DFT results

Task: estimate the r2SCAN result for an O atom (bonded to 2 In and 1 Zn; 3.01 Å from the defect) at an O vacancy (charge 0; the missing O was bonded to 2 In and 1 Zn; nearest metals Zn at 1.7 Å, In at 1.8 Å, In at 2.3 Å, Ga at 3.2 Å and Ga at 3.2 Å) in a-InGaZnO₄ (cooling rate 270 K/ps) (remark: such values missed their lab check; a learned potential made the glass).
Answer: NQCC C_Q for ¹⁷O 6.05 MHz and asymmetry parameter of the nuclear quadrupole interaction 0.57